Computed values

[r2SCAN+rVV10] polar orthorhombic (Pca21) ZrO2 with Mg on 6.25% of the cation sites and Ta on 12.5% of the cation sites, stress-free, one quasi-random Zr26Ta4Mg2O64 cell: Ta effective coordination number = 6.5, average bond length of Ta = 2.040 Å, Zr effective coordination number = 6.6, average bond length of Zr = 2.139 Å, Mg effective coordination number = 6.2, average bond length of Mg = 2.151 Å
[r2SCAN+rVV10] non-polar orthorhombic (Pbcn) HfO2 with Ba on 6.25% of the cation sites and Ta on 12.5% of the cation sites, stress-free, one quasi-random Hf26Ta4Ba2O64 cell: Ta effective coordination number = 5.7, average bond length of Ta = 1.992 Å, Hf effective coordination number = 5.8, average bond length of Hf = 2.087 Å, Ba effective coordination number = 7.0, average bond length of Ba = 2.566 Å